According to RPBE, Rh self-diffusion along the Σ3 (112)[1-10] symmetric tilt grain boundary in fcc Rh (remark: the same calculation in r2SCAN missed its lab check) has a vacancy formation energy of Rh of 1.44 eV and a Rh self-interstitial atom formation energy of 2.61 eV.
According to HSE06 on r2SCAN+rVV10 geometries, wurtzite AlN with Sc on 20.8% of the cation sites (stress-free, one quasi-random Al38Sc10N48 cell, uniform polarization reversal through the layered hexagonal structure) has a theoretical band gap (at the transition state) of 3.4 eV.